Calculated properties

- Bi$_{4}$V$_{2}$O$_{11}$ (P2$_{1}$/c, #14): derived from a search for surface states (r2SCAN) semi-local surface gap normalised to the bulk value, E$_{g}$,surf/E$_{g}$,bulk 87 %
- AcSeBr (P2$_{1}$/c, #14): r2SCAN+rVV10 total magnetic moment per atom 0.00 Bohr magnetons per atom
- AgCdInS3 (Cc), (010) surface: r2SCAN+rVV10 ionization energy (IE) calculated with a semilocal XC functional 5.99 eV, EA (semi-local DFT) 4.91 eV
- AgAl$_{5}$Te$_{8}$ (P-42m, #111): r2SCAN+rVV10 total magnetic moment per atom 0.00 Bohr magnetons per atom
- Th3NbC4 (Pm-3m): r2SCAN+rVV10 compression modulus 162 GPa
- AgCu$_{8}$Hg$_{4}$Ge$_{3}$Te$_{8}$S$_{8}$ (Imm2, #44): r2SCAN volumetric mass density 6.25 g/cm^3, energy relative to competing phases 109 meV/atom, cohesive energy E$_{c}$ 2.97 eV/atom, density of states at the Fermi level 0.39 per eV per atom
- La2Sn2O7 (C2/m): r2SCAN+rVV10 volumetric mass density 5.35 g/cm^3, energy relative to competing phases 253 meV/atom, cohesive energy E$_{c}$ 5.84 eV/atom
- KNbOI$_{4}$ (C2, #5): optB86b-vdW total magnetic moment per atom 0.00 Bohr magnetons per atom
- Ta$_{2}$Cu (I4/mcm, #140), (101) slab: r2SCAN work function Φ 4.32 eV
- Pd$_{5}$Pt$_{3}$ (R-3m, #166), (0001) slab: r2SCAN E$_{surf}$ 1.61 J m⁻²
- MgHgSi$_{2}$As$_{4}$ (I-4, #82), C$_\text{i}$: r2SCAN, against HSE06's band edges donor transition level below the conduction band minimum 0.92 eV, acceptor CTL w.r.t. VBM 1.31 eV, deepest defect level measured from the nearest band edge 0.56 eV
- Ga$_{7}$Te$_{10}$ (R32, #155), (02-21) slab: r2SCAN E$_{surf}$ 0.30 J m⁻²